- orthorhombic Be<sub>6</sub>SiO<sub>8</sub> [Pnma, orthorhombic]: r²SCAN lattice thermal conductivity along the a axis at room temperature from the Boltzmann transport equation with r2SCAN 56.51 W/mK, lattice contribution to the thermal conductivity along b at room temperature (Boltzmann transport, r2SCAN meta-GGA) 79.27 W/mK, lattice thermal conductivity along the c axis at room temperature (BTE, r2SCAN) 106.99 W/mK, thermal-conductivity-weighted median phonon mean free path at room temperature from r2SCAN BTE calculations 147.2 nm, directionally averaged lattice thermal conductivity κ<sub>l</sub> at room temperature for a monoisotopic composition (Peierls–Boltzmann equation, r2SCAN) 82.98 W/mK, r2SCAN BTE 4ph share of heat-carrying phonon scattering at room temperature 2.1 %
- monoclinic W<sub>7</sub>MoTe<sub>16</sub> [Pm, monoclinic]: r²SCAN+rVV10 (remark: without scattering by electrons; metallic, and in good metals electrons carry most of the heat; the lattice part leaves out scattering by electrons, so may be too high) lattice thermal conductivity along the a axis at room temperature from the Boltzmann transport equation with r2SCAN 1.66 W/mK, lattice contribution to the thermal conductivity along b at room temperature (Boltzmann transport, r2SCAN meta-GGA) 10.70 W/mK, lattice thermal conductivity along the c axis at room temperature (BTE, r2SCAN) 13.40 W/mK, directionally averaged lattice thermal conductivity κ<sub>l</sub> at room temperature for a monoisotopic composition (Peierls–Boltzmann equation, r2SCAN) 8.56 W/mK, largest eigenvalue of κ<sub>lat</sub> (r2SCAN, phonon BTE, T = 300 K) 13.40 W/mK
- orthorhombic GaAl<sub>4</sub>P<sub>5</sub> [Imm2, orthorhombic]: r²SCAN+rVV10 lattice thermal conductivity along the a axis at room temperature from the Boltzmann transport equation with r2SCAN 55.53 W/mK, lattice contribution to the thermal conductivity along b at room temperature (Boltzmann transport, r2SCAN meta-GGA) 33.41 W/mK, lattice thermal conductivity along the c axis at room temperature (BTE, r2SCAN) 42.39 W/mK, thermal-conductivity-weighted median phonon mean free path at room temperature from r2SCAN BTE calculations 321.5 nm, directionally averaged lattice thermal conductivity κ<sub>l</sub> at room temperature for a monoisotopic composition (Peierls–Boltzmann equation, r2SCAN) 44.48 W/mK, r2SCAN BTE 4ph share of heat-carrying phonon scattering at room temperature 6.1 %
- Be9Sb2SiTe8 [Pmm2]: r²SCAN+rVV10 lattice thermal conductivity along the a axis at room temperature from the Boltzmann transport equation with r2SCAN 43.71 W/mK, lattice contribution to the thermal conductivity along b at room temperature (Boltzmann transport, r2SCAN meta-GGA) 42.77 W/mK, lattice thermal conductivity along the c axis at room temperature (BTE, r2SCAN) 16.52 W/mK, thermal-conductivity-weighted median phonon mean free path at room temperature from r2SCAN BTE calculations 120.1 nm, directionally averaged lattice thermal conductivity κ<sub>l</sub> at room temperature for a monoisotopic composition (Peierls–Boltzmann equation, r2SCAN) 46.67 W/mK, r2SCAN BTE 4ph share of heat-carrying phonon scattering at room temperature 8.0 %
- ZnGeTeO6 [P321]: r²SCAN lattice thermal conductivity along the a axis at room temperature from the Boltzmann transport equation with r2SCAN 6.47 W/mK, lattice contribution to the thermal conductivity along b at room temperature (Boltzmann transport, r2SCAN meta-GGA) 6.47 W/mK, lattice thermal conductivity along the c axis at room temperature (BTE, r2SCAN) 7.72 W/mK, thermal-conductivity-weighted median phonon mean free path at room temperature from r2SCAN BTE calculations 64.7 nm, directionally averaged lattice thermal conductivity κ<sub>l</sub> at room temperature for a monoisotopic composition (Peierls–Boltzmann equation, r2SCAN) 6.99 W/mK, r2SCAN BTE 4ph share of heat-carrying phonon scattering at room temperature 3.6 %
- monoclinic Cu<sub>2</sub>CdGeSe<sub>2</sub>S<sub>2</sub> [C2, monoclinic]: r²SCAN lattice thermal conductivity along the a axis at room temperature from the Boltzmann transport equation with r2SCAN 3.61 W/mK, lattice contribution to the thermal conductivity along b at room temperature (Boltzmann transport, r2SCAN meta-GGA) 3.70 W/mK, lattice thermal conductivity along the c axis at room temperature (BTE, r2SCAN) 3.87 W/mK, thermal-conductivity-weighted median phonon mean free path at room temperature from r2SCAN BTE calculations 139.8 nm, directionally averaged lattice thermal conductivity κ<sub>l</sub> at room temperature for a monoisotopic composition (Peierls–Boltzmann equation, r2SCAN) 3.71 W/mK, r2SCAN BTE 4ph share of heat-carrying phonon scattering at room temperature 15.1 %
- monoclinic silver metasilicate (Ag<sub>2</sub>SiO<sub>3</sub>) [P2<sub>1</sub>/c, monoclinic]: r²SCAN lattice thermal conductivity along the a axis at room temperature from the Boltzmann transport equation with r2SCAN 1.14 W/mK, lattice contribution to the thermal conductivity along b at room temperature (Boltzmann transport, r2SCAN meta-GGA) 0.74 W/mK, lattice thermal conductivity along the c axis at room temperature (BTE, r2SCAN) 1.17 W/mK, thermal-conductivity-weighted median phonon mean free path at room temperature from r2SCAN BTE calculations 7.9 nm, directionally averaged lattice thermal conductivity κ<sub>l</sub> at room temperature for a monoisotopic composition (Peierls–Boltzmann equation, r2SCAN) 1.02 W/mK, r2SCAN BTE 4ph share of heat-carrying phonon scattering at room temperature 14.4 %
- orthorhombic germanium monotelluride (GeTe) [Pnma, orthorhombic]: r²SCAN+D4 lattice thermal conductivity along the a axis at room temperature from the Boltzmann transport equation with r2SCAN 0.87 W/mK, lattice contribution to the thermal conductivity along b at room temperature (Boltzmann transport, r2SCAN meta-GGA) 5.97 W/mK, lattice thermal conductivity along the c axis at room temperature (BTE, r2SCAN) 2.20 W/mK, r2SCAN BTE 4ph share of heat-carrying phonon scattering at room temperature 19.9 %, thermal-conductivity-weighted median phonon mean free path at room temperature from r2SCAN BTE calculations 20.4 nm, directionally averaged lattice thermal conductivity κ<sub>l</sub> at room temperature for a monoisotopic composition (Peierls–Boltzmann equation, r2SCAN) 3.14 W/mK [lab value: GeTe (R3m): thermal conductivity = 3 W/(m K) (1e+21 carriers per cm³, 300 K, lattice part, pristine, p-type)]